{"formula": "MgCoP2O7", "sg": "C2", "xc": "r2SCAN+U", "E_above_hull [meV atom⁻¹]": 5, "mass density [g cm⁻³]": 3.61}
{"formula": "cesium praseodymium terbium sulfide Cs3PrTb2S6", "sg": "C2/m", "xc": "r2SCAN+rVV10", "remark": "4f levels left out", "E_above_hull [meV atom⁻¹]": 6, "mass density [g cm⁻³]": 4.89}